[LAK on r2SCAN geometries] amorphous InGaZnO4 (cooled at 270 K/ps), O atom (bonded to 1 In, 1 Ga and 2 Zn; 2.79 Å from the defect) at interstitial H (charge +1; as a hydroxyl; nearest metals Zn at 2.3 Å, In at 2.5 Å, Zn at 2.8 Å, In at 2.9 Å and Zn at 3.1 Å) (remark: such values missed their lab check; a learned potential made the glass): ¹⁷O quadrupole coupling constant (C_Q) = 2.25 MHz